formula, system, functional, shortest bond from adsorbate O to surface Rh [Å]
O* on Rh(111) with 5.1 pre-adsorbed O* per nm², in-plane cell area 1.57 nm², rev-vdW-DF2, 1.97